DFT results

C4H4O4N2 in #14 | r2SCAN+rVV10 | vibrational free energy (1000 K): -17 meV/atom
Zn5Te4S in Imm2 | r2SCAN+rVV10 | vibrational free energy (200 K): -3 meV/atom
ZnMnS2 in #156 | r2SCAN | vibrational free energy (298 K): -8 meV/atom
BaAg2GeSe2S2 in C2 | r2SCAN+rVV10 | vibrational free energy (600 K): -200 meV/atom | vibrational free energy (1000 K): -467 meV/atom